Computed values

Within r²SCAN, Fe4Ge7Ru12Ta2V6Zn (F-43m) is found to have a net magnetization of 0.00 μB per atom.
Within r²SCAN, Sn(PO4)Cl (C2/c) is found to have a net magnetization of 0.00 μB per atom.
Within r2SCAN+U, fluorite-type CoF2 is found to have a net magnetization of 0.00 μB per atom.
AuScTe3 (C2/m) was studied in r2SCAN+rVV10, where its net magnetization equals 0.00 μB per atom.
FeBe4Si (F-43m) was studied in r²SCAN, where its net magnetization equals 0.00 μB per atom.
CuRuO4 (Cmmm) was studied in r2SCAN+U, where its net magnetization equals 0.00 μB per atom.
Within r²SCAN, Ca3O12Se3 (P1) is found to have a net magnetization of 0.00 μB per atom.
Ba2In2N4Sn (P4/mmm) was studied in r²SCAN (remark: the magnetic order is undecided), where its net magnetization equals 0.12 μB per atom.